Ga1 In1 O4 Zn1 (#10), iridium substituting for gallium (Ir_{Ga}), Ga and Zn ordered in rows, charge +1, spin 1/2, about Cs symmetry, nucleus: Ga with 5 O at 1.85 to 2.20 Å, 3.43 Å from the atom with the most spin, mean of 2 alike; DD-PBE0 on HSE06 geometries (remark: the isotropic part lacks core polarization); ⁶⁹Ga isotropic hyperfine coupling: 93.5 MHz; b(⁶⁹Ga) (axial hf term, A∥ = a + 2b): 6.13 MHz
hexagonal GaN, iron interstitial (Fe_{i}), charge +1, spin 3/2, about C3v symmetry, nucleus: Ga with 4 N at 1.94 to 1.97 Å, 4.06 Å from the atom with the most spin, mean of 3 alike; HSE06 hybrid DFT (remark: the isotropic part lacks core polarization); ⁶⁹Ga isotropic hyperfine coupling: 9.55 MHz; b(⁶⁹Ga) (axial hf term, A∥ = a + 2b): 0.87 MHz
cubic GaAs, fluorine substituting for arsenic (F_{As}), charge +1, spin 1/2, about Cs symmetry, nucleus: Ga with 3 As at 2.45 to 2.48 Å, with the most spin; r2SCAN on HSE06 geometries (remark: this charge is never the stable one; the isotropic part lacks core polarization; in a test radical the isotropic part was over 25% off the all-electron value); ⁶⁹Ga isotropic hyperfine coupling: 1438 MHz; b(⁶⁹Ga) (axial hf term, A∥ = a + 2b): 80.2 MHz
zinc-blende GaP (#216), missing phosphorus atom (v_{P}), charge 0, spin 1/2, about Cs symmetry, nucleus: Ga with 3 P at 2.39 to 2.49 Å, 3.59 Å from the atom with the most spin; PBEsol on HSE06 geometries (remark: this charge is never the stable one; rough, as it's sensitive to the k-mesh; the isotropic part lacks core polarization); ⁶⁹Ga isotropic hyperfine coupling: 242 MHz; b(⁶⁹Ga) (axial hf term, A∥ = a + 2b): 10.9 MHz
monoclinic Ga2O3, gallium–oxygen divacancy (v_{Ga}–v_{O}), charge 0, spin 1/2, on the Ga site with 4 O at a mean 1.84 Å and the O site with 3 Ga at a mean 1.91 Å, about Cs symmetry, nucleus: Ga with 6 O at 1.96 to 2.03 Å, part of the defect, 3.67 Å from the atom with the most spin; r2SCAN on HSE06 geometries (remark: the isotropic part lacks core polarization; in a test radical the isotropic part was over 25% off the all-electron value); ⁶⁹Ga isotropic hyperfine coupling: -5.39 MHz; b(⁶⁹Ga) (axial hf term, A∥ = a + 2b): 0.39 MHz
alpha-quartz SiO2 (P3221), Ga on Si's site next to P on Si's site, charge -1, spin 1/2, about C1 symmetry, nucleus: Ga with 4 O at 1.79 to 1.83 Å, part of the defect, 3.14 Å from the atom with the most spin; HSE06 hybrid DFT (remark: this charge is never the stable one; the isotropic part lacks core polarization); ⁶⁹Ga isotropic hyperfine coupling: -4.41 MHz; b(⁶⁹Ga) (axial hf term, A∥ = a + 2b): 0.26 MHz